substitutional zirconium (Zr_Al) near the interface in an amorphous ZrO₂-on-Al₂O₃ stack, both layers amorphous, 0.8 Å into the amorphous Al2O3 from interface 1, at a site bonded to 5 O, Fermi level at the VBM of amorphous ZrO2, against hcp Zr and fcc Al; DFT-HSE06 (remark: one site in one model; includes a wider rearrangement of the stack; not converged with the cell's size; a hybrid's energy for a metal is a doubtful reference; not checked against measurements); E^f (q = +1) -3.58 eV; E^f (q = 0) 0.71 eV; E^f (q = -1) 5.13 eV
CHCHCCHCO adsorbed on Ir(100); RPBE//rev-vdW-DF2 (remark: the same calculation in rev-vdW-DF2 missed its lab check); ΔE_form with CH₄, H₂O and H₂ gases as the energy reference 6.21 eV
Ge-site vacancy close to the SiO₂/Si₀.₂₅Ge₀.₇₅(001) interface with relaxed Si₀.₂₅Ge₀.₇₅, 3.3 Å into the Si₀.₂₅Ge₀.₇₅ from interface 2, site bonded to 3 Ge and 1 Si, Fermi level set to the Si₀.₂₅Ge₀.₇₅ valence-band maximum, relative to Ge; HISS (remark: one site in one model; not checked against measurements); E^f (q = +1) 3.96 eV; E^f (q = -3) 6.56 eV
CH₃NCH adsorbed on RuAl(110) exposing both Al and Ru atoms; rev-vdW-DF2 (remark: this method missed its lab check); ΔE_form with CH₄, NH₃ and H₂ gases as the energy reference 1.28 eV